crystal; system; functional; remark; ΔBE(O 1s) relative to the O mean in the defect-free film [eV]
a-InGaZnO4; "O atom (neighbours Zn at 1.94 Å (which has 4 O), Zn at 2.00 Å (5 O), Zn at 2.03 Å (5 O), In at 2.29 Å (6 O); 3.51 Å from the defect) at an O vacancy holding one H (charge -1; as H on metal; the missing O was bonded to 1 In, 1 Ga and 1 Zn; nearest metals Ga at 1.8 Å, Zn at 2.1 Å, In at 2.6 Å, Zn at 2.7 Å and Zn at 3.3 Å)"; HSE06 ΔSCF on r2SCAN geometries; "not checked against measurements; a learned potential made the glass; it may ionize in a larger cell; metals trap two of the electrons, and in HSE06 such forms are almost never as stable as charge +1; includes a lasting rearrangement of the glass; without the cell's charged background, about 0.2 eV higher per unit of positive charge"; -1.33